Simulation summary

Formula  Space group  System  Functional  Remark  Result
FeNi2  P-3m1  -  MACE-MPA-0 (machine-learned potential)  -  formation energy from the elements -0.02 eV per atom
PtSeO4  Cmcm  -  PBEsol  doubtful: the gap is so narrow that the bands may be crossed or inverted  calculated smallest direct gap 0.132 eV
K2CdCl4  C2/m  -  PBEsol  doubtful  directionally averaged hole effective mass (harmonic mean) 1.377 mₑ
Sn2La2O7 pyrochlore  -  uniaxial strain ε = -3% along [001]  revTPSS  -  volume 14.0 A^3/atom
Na2UF6  P321  -  GAM  -  formation energy from the elements -3.35 eV per atom
MoOBr2  C2/m  under 2 GPa  r2SCAN+rVV10  -  volume 20.4 A^3/atom
Sn3SeTe2  I4/mmm  lattice fixed to that of Ge3SeTe2  WC  -  density of states N(E) averaged over approximately EF ± 0.2 eV 0.145 states/eV per atom
PtV2Nb2  P2/m  -  PET-MAD-S 1.6 (machine-learned potential)  -  volume 15.6 A^3/atom